DFT results

Task: estimate the DFT-LDA result for the C54 RuAl2(100) surface (thickness t = 8.2 Å) (remark: doubtful: it includes the strain energy of another functional's geometry).
Answer: specific surface energy 2.64 J/m2

Q: What does HSE03 give for intermetallic Ni3In (#194)?
A: The average DOS within approximately ±0.4 eV of the Fermi level is 0.407 states/eV per atom, the spin polarisation near the Fermi level is -37.27 % and the highest spin magnetic moment among all atomic sites is 0.671 μB.

Task: estimate the r²SCAN result for Si_Pt^{0} (site 2 of 2) in Pt2GeSi (#11) (vs. pure elements, 32 atoms/cell).
Answer: formation energy 2.85 eV

Q: What does PBEsol+DMFT give for Ga_Al in FeAlGe (iron aluminum germanide) (#131) (with 25% gallium)?
A: The maximum long-time d-shell magnetic moment in the paramagnetic phase is 0.261 μB and the highest instantaneous on-site magnetic moment of the d electrons is 1.679 μB.

Task: estimate the TM result for V_Hf^{0} (next to 2 Hf and 7 Ir) in intermetallic Hf4Ir3Cu (#25) (32-site supercell).
Answer: average DOS within approximately ±0.4 eV of the Fermi level 0.617 states/eV per atom

Task: estimate the GGA-PBEsol result for the (001) face of V2MoGe6 (vanadium molybdenum germanide) (#21) (thickness t = 13.2 Å).
Answer: average nearest-neighbour interatomic distance 2.541 Å, vertical distance between the film's topmost and bottommost nuclei 11.31 Å and separation of the closest pair of atoms 2.471 Å

Q: What does r2SCAN+rVV10 give for Si_Ga in intermetallic Nb6PdGa (#200) (site fraction 1/4)?
A: The average DOS within approximately ±0.4 eV of the Fermi level is 1.151 states/eV per atom.

Task: estimate the r²SCAN result for Fe substituting for As in Ag3AsO4 (P-43n) (1 in 4).
Answer: average DOS within approximately ±0.4 eV of the Fermi level 0.167 states/eV per atom, spin polarisation near the Fermi level 71.80 %, net spin magnetic moment per cell 2.985 μB and highest spin magnetic moment among all atomic sites 2.474 μB

Q: What does vdW-DF3-opt2 give for a sheet of Hf2Ti2Se7Te?
A: The WF is 5.41 eV.

Q: What does GGA-PBEsol give for Fe_Pd^{0} (site 4 of 5) in intermetallic TaFePd14 (#123) (32-site supercell)?
A: The mean radial displacement of the defect's first coordination shell (positive outward) is -0.031 Å and the largest atomic shift in the host crystal is 0.056 Å.

Task: estimate the PBEsol+DMFT result for Mo_Mn (site 1 of 2) in Mn3Rh2Se8 (manganese rhodium selenide) (#12) (site fraction 1/6) (remark: not the ground state).
Answer: maximum long-time d-shell magnetic moment in the paramagnetic phase 4.388 μB and highest instantaneous on-site magnetic moment of the d electrons 4.444 μB

Task: estimate the DFT-LDA result for the ullmannite NiSbS(001) surface (thickness t = 8.8 Å).
Answer: average DOS within approximately ±0.2 eV of the Fermi level 0.459 states/eV per atom

Task: estimate the BLYP result for RbFeGaF6 (rubidium iron gallium fluoride) (#149).
Answer: highest spin magnetic moment among all atomic sites 3.620 μB

Q: What does DD-r2SCANH give for Se_Mg in rock-salt MgO (site fraction 1/27)?
A: The computed energy separation between the highest filled and lowest empty states is 4.185 eV, the net spin magnetic moment per cell is 2 μB and the highest spin magnetic moment among all atomic sites is 0.751 μB.

Q: What does RS-DDH give for S_Cl (1-fold site) in Rb2PdHg2Cl8 (rubidium palladium mercury chloride) (#12) (site fraction 1/16)?
A: The computed max. energy gap near EF is 3.460 eV, the computed energy separation between the highest filled and lowest empty states is 3.460 eV, the net spin magnetic moment per cell is 1 μB and the highest spin magnetic moment among all atomic sites is 0.367 μB.

Task: estimate the GGA-PBEsol result for a nanosheet of WSTe.
Answer: E_vac − E_VBM 5.00 eV

Task: estimate the r²SCAN result for Re_Ti in AlB2-type TiB2 (#191) (site fraction 1/8).
Answer: average DOS within approximately ±0.4 eV of the Fermi level 0.238 states/eV per atom

Task: estimate the r²SCAN result for tetragonal antiperovskite Cr3NAs.
Answer: average DOS within approximately ±0.4 eV of the Fermi level 0.711 states/eV per atom, spin polarisation near the Fermi level 5.21 % and highest spin magnetic moment among all atomic sites 2.422 μB

Q: What does r2SCAN+D3(BJ)-ATM give for Hf_K in KNbO3 (potassium niobium oxide) (#6) (site fraction 1/6) (remark: doubtful: the moment doesn't fit the electron count, so bands are partly filled on this k-mesh)?
A: The net spin magnetic moment per cell is 0.672 μB and the highest spin magnetic moment among all atomic sites is 0.071 μB.

Q: What does GGA-PBEsol give for V_Cu^{0} in CuFeBr2I2 (#5) (30-site supercell) (remark: not the ground state)?
A: The mean radial displacement of the defect's first coordination shell (positive outward) is 0.013 Å and the largest atomic shift in the host crystal is 0.127 Å.

Task: estimate the MACE-MPA-0 (machine-learned potential) result for Mg_Ag^{0} (site 4 of 5) in intermetallic Ba2MgAg7 (#115) (vs. pure elements, 30 atoms/cell).
Answer: formation energy -0.05 eV

Task: estimate the GGA-PBEsol result for Sr_Co^{0} in Sr3CoIrO6 (strontium cobalt iridium oxide) (#167) (vs. pure elements, 44 atoms/cell) (remark: doubtful: the run may have ended in a false, metastable or unconverged electronic or spin state).
Answer: formation energy -3.42 eV

Q: What does PET-OMat-S (machine-learned potential) give for Au_Hg in HgCr2Se4 (mercury chromium selenide) (#141) (site fraction 1/4)?
A: The substitution energy E_sub is 0.36 eV.

Task: estimate the HSEsol result for the (010) surface of CdGePAs (Cc) (12.4 Å film).
Answer: computed smallest valence-to-conduction band gap at the same k-point 1.639 eV

Task: estimate the r²SCAN result for Cd5Zn2Se3Te4 (#1).
Answer: lattice parameter a 4.407 Å, b 9.862 Å and c-axis length 10.84 Å

Q: What does r2SCAN+SOC give for the intermetallic Pt2Ag(100) surface (#11) (thickness t = 8.1 Å)?
A: The average DOS within approximately ±0.2 eV of the Fermi level is 0.986 states/eV per atom.

Q: What does MS-B86bl give for the (101) surface of Sc2BiO2 (I4/mmm) (10.5 Å film) (remark: doubtful)?
A: The average DOS within approximately ±0.2 eV of the Fermi level is 0.092 states/eV per atom.

Task: estimate the HSE12 result for Bi_Sn in Au4In2SnSb (gold indium tin antimonide) (#139) (site fraction 1/4).
Answer: average DOS within approximately ±0.4 eV of the Fermi level 0.343 states/eV per atom

Task: estimate the r²SCAN result for the (11-20) face of TaNbN2 (tantalum niobium nitride) (#187) (thickness t = 4.4 Å).
Answer: average DOS within approximately ±0.2 eV of the Fermi level 0.788 states/eV per atom

Task: estimate the HSE result for the intermetallic LaAu3Al3(100) surface (#59) (thickness t = 8.8 Å).
Answer: average DOS within approximately ±0.2 eV of the Fermi level 0.357 states/eV per atom

Task: estimate the r²SCAN result for Pb5Se5S (C2/m).
Answer: density 7.477 g/cm³, average nearest-neighbour interatomic distance 2.942 Å, lattice parameter a 13.45 Å, b 6.005 Å, c-axis length 8.500 Å and β (conventional cell) 108.9 deg

Q: What does MS-PBEl give for the (11-20) face of WAlN2 (tungsten aluminum nitride) (#156) (thickness t = 4.5 Å)?
A: The E_vac − E_VBM is 3.41 eV.